## non-crystalline SiO2 with free OH at an areal density of 1.4 nm⁻², etch step (*O)Si(OH)3 + H2O(g) + H2O(g) → *OH + H2O(g) + Si(OH)4(g) (H2O breaking the last Si-O back bond, with a second H2O as the proton's relay; once the site has reacted with 2 H2O), initial d(Si-O) = 1.62, 1.63, 1.63, 1.64 Å at the reacting Si, 1.64 Å bond broken, cell area 1.45 nm²
transition-state theory on rev-vdW-DF2//r2SCAN+rVV10 results
remark: r2SCAN+rVV10 missed its lab check on barriers; a higher saddle may lie on the way; one patch of a glass that a learned potential made; one site of one small amorphous model; the barrier may be largely the molecule's release from another site; the products lie above the transition state; the surface is metastable, as it has a lower form
log base 10 of the per-second reaction rate constant of the adsorbed species at 25 °C: -21.7
log base 10 of the per-second reaction rate constant of the adsorbed species at 250 °C: -6.7
log base 10 of the per-second reaction rate constant of the adsorbed species at 600 °C: 1.2